[r2SCAN+U] Ta3W(PO4)6 (R3), at 300 K: four phonon percent of heat carrying phonons scattering = 4, tunnelling percent of conductivity = 23
[r2SCAN+SOC] Ru4MnV3 (R-3m): orbital moments (spins along c, Mn) = 0.016 μB, orbital moments (spins along a, Mn) = 0.018 μB
[r2SCAN meta-GGA] Os2DySi2 (I4/mmm), 189Os Mössbauer parameters: quadrupole coupling (Os) = 12.75 mm/s, field gradient Vzz (Os) = 17.9 ×10²¹ V/m², field gradient's asymmetry (Os) = 0.00
[r2SCAN meta-GGA] Rh3YH6 (R32): lowest plasmon = 14.83 eV, width of hyperbolic range = 0.00 eV
[r2SCAN+SOC] Y2MnRu5B2 (P4/mbm): orbital moments (spins along c, Mn) = 0.021 μB, orbital moments (spins along c, B) = -0.001 μB, orbital moments (spins along a, Mn) = 0.024 μB, orbital moments (spins along a, B) = -0.002 μB
[r2SCAN+rVV10] Ca5Sb2P (Pnma): formation energy = -1.26 eV/atom
[r2SCAN+SOC] Ti2Fe2Co2InAl (P-4m2): orbital moments (spins along a, Fe) = 0.050 μB
[HSE06 hybrid DFT] amorphous O-Te (33.3 at.% Te, balance O), C_i, site-to-site average (remark: this method failed its lab check; a learned potential made the glass; the carrier often lies away from the defect): transition level above valence band (+4/+3) = 2.32 eV, transition level below conduction band (+4/+3) = 1.61 eV, transition level above valence band (+2/+1) = 2.67 eV, transition level below conduction band (+2/+1) = 1.26 eV
[r2SCAN meta-GGA] Ir2CdF12 (C2/c), 193Ir Mössbauer parameters: quadrupole splitting (Ir) = 5.86 mm/s, field gradient Vzz (Ir) = 36.9 ×10²¹ V/m², field gradient's asymmetry (Ir) = 0.42
[r2SCAN meta-GGA] AuPdCo (P4/nmm): field gradient Vzz (Co) = 0.89 ×10²¹ V/m², quadrupole coupling size (Co) = 9.05 MHz, highest NQR line (Co) = 1.94 MHz, field gradient Vzz (Au) = 0.82 ×10²¹ V/m², field gradient's asymmetry (Au) = 0.00
[GW (G₀W₀@r2SCAN)] GaBe2CuSe4 (I-42m): calculated least direct gap = 3.09 eV, calculated band gap with spin-orbit coupling = 3.03 eV, calculated least direct gap with spin-orbit coupling = 3.03 eV
[r2SCAN+SOC] FeCrHf (Imma): orbital moments (spins along [1 0 0.07], Hf) = -0.016 μB, orbital moments (spins along [1 0 0.07], Cr) = -0.059 μB, orbital moments (spins along [1 0 0.07], Fe) = 0.038 μB, orbital moments (spins along [−0.15 0 1], Hf) = -0.020 μB, orbital moments (spins along [−0.15 0 1], Cr) = -0.039 μB, orbital moments (spins along [−0.15 0 1], Fe) = 0.052 μB
[r2SCAN meta-GGA] VAuLi2O2 (P-3m1), 197Au Mössbauer parameters: quadrupole splitting (Au) = 4.04 mm/s, field gradient Vzz (Au) = 38.1 ×10²¹ V/m², field gradient's asymmetry (Au) = 0.01
[G₀W₀@r2SCAN] tetragonal PTO, structure from r2SCAN relaxation: calculated least direct gap = 4.33 eV
[HSE06 hybrid DFT] Ir2O2F3 (C2/c): calculated band gap = 0.17 eV
[r2SCAN+U+rVV10 shifted to the HSE06 gap] FeCl2 (C2/m): refractive index at long wavelengths = 1.90, electronic permittivity = 3.60, refractive index at 589 nm = 1.94, birefringence at long wavelengths = 0.085, birefringence at 589 nm = 0.096, Abbe number = 29; vs measured: FeCl2 (R-3m): refractive index = 1.567 (at 589 nm, 298 K)
[r2SCAN+SOC] Sn2Mn3Ge (P6/mmm): orbital moments (spins along c, Mn) = 0.020 μB, orbital moments (spins along a, Mn) = 0.021 μB
[r2SCAN+rVV10] UICl3 (C2/m): volume = 32.8 Å³/atom
[r2SCAN with HSE06 band edges] Mg2SiO4 (magnesium orthosilicate) (Fd-3m), Mg_i, at the chemical potential limit most favorable to the defect (remark: further charges may be stable): formation energy with Fermi level in mid gap = 3.71 eV
[r2SCAN meta-GGA] GaIn3IrCa (Pmma): field gradient Vzz (Ir) = -2.69 ×10²¹ V/m², field gradient's asymmetry (Ir) = 0.69
[HSE06+SOC] Ba(BF4)(PF6) (P-62m), holes (remark: The holes are so heavy that they may hop rather than move in bands, which the calculation assumes): highest power factor over relaxation time (300 K) = 2.8 ×10¹⁰ W/(m K² s), highest power factor over relaxation time (600 K) = 2.6 ×10¹⁰ W/(m K² s)
[r2SCAN meta-GGA] PtMgSbO6 (P-31c): spin wave stiffness = 252 meV Å², exchange stiffness = 0.97 pJ/m
[HSE06 hybrid DFT] ekanite (ThCa2Si8O20), Nb_Th: transition level above valence band (0/-1) = 5.33 eV, transition level below conduction band (0/-1) = 1.46 eV
[r2SCAN+rVV10 with HSE06 band edges] Fm-3m SrO(100) grown on P6_3mc AlN(11-20): valence offset (film less substrate) = -2.30 eV, conduction offset (film less substrate) = -3.17 eV
[r2SCAN shifted to the HSE06 gap] RhKF6 (R-3m): direct absorption at 589 nm = 10 per μm
[r2SCAN meta-GGA] Ti2CrTl3S6 (C2/m): calculated band gap = 0.00 eV
[r2SCAN+SOC] Ni6CoZr2 (C2/m): magnetic anisotropy constant = 0.096 MJ/m³, magnetic anisotropy energy = 0.068 meV per magnetic atom, magnetic anisotropy field = 1.0 T, magnetic hardness parameter = 1.48, bound on the energy product = 11 kJ/m³
[r2SCAN+rVV10 with HSE06 band edges] ZrMo2O8 (zirconium molybdate) (C2/m), Nb_Zr, at the chemical potential limit most favorable to the defect: formation energy with Fermi level at valence band top (charge +1) = -2.74 eV, formation energy with Fermi level at valence band top (charge 0) = 0.62 eV, formation energy with Fermi level at valence band top (charge -1) = 4.88 eV
[r2SCAN meta-GGA] perovskite neodymium scandate: electron polaron mass = 4.9 m_e
[HSE06 with a spin-orbit shift] bilayer with GeBi2Te4 on top of SnS2: calculated lower sheet's gap = 2.457 eV, calculated upper sheet's gap = 0.532 eV
[r2SCAN+SOC] VSn2F6 (P-3m1): magnetic anisotropy constant = -0.030 MJ/m³, magnetic anisotropy energy = -0.026 meV per magnetic atom
[r2SCAN with HSE06 band edges] BaZnO2 (barium zincate) (P3_121), Ba_i (remark: further charges may be stable): transition level above valence band (+1/0) = 3.91 eV